First-principles data

amorphous form of InGaZnO4, Zn atom (bonded to 4 O; 3.47 Å from the defect) at an O vacancy holding one H (charge +1; as H on metal; the missing O was bonded to 3 In and 1 Zn; nearest metals In at 2.1 Å, In at 2.3 Å, In at 2.4 Å, Zn at 2.4 Å and Zn at 3.0 Å); DFT (r2SCAN) (remark: such values missed their lab check; a learned potential made the glass); C_Q (e²qQ/h) of ⁶⁷Zn 19.8 MHz; asymmetry ηQ of the quadrupole coupling tensor 0.63